Simulation summary

Within DFT (r2SCAN), Ba2SrTiAl2O9 in P-3m1 is found to have a mixing energy relative to Sr3TiAl2O9 and Ba3TiAl2O9 in the P-3m1 structure of 6.297 meV atom⁻¹.